First-principles data

compound & symmetry & method & result \\
\hline
LaScPd2 & R-3m & r²SCAN & mean La Bader volume 23.0 Å^3; mean Sc Bader volume 12.6 Å^3; mean Pd Bader volume 27.4 Å^3 \\
PtYCa$_2$Ba & P4/mmm & r²SCAN & CIE 1976 lightness 77; CIELAB a* -2; b* value 5; colour coordinate C* (CIELAB) 5 \\